{"compound": "polar orthorhombic (Pca21) Hf0.5Zr0.5O2 with Mg on 6.25% of the cation sites and compensating vacancies on 3.12% of the O sites", "system": "(001) thin film under 0% biaxial strain, one quasirandom Hf15Zr15Mg2O62 supercell", "method": "r2SCAN+rVV10", "average bond length of Mg [Å]": 2.075}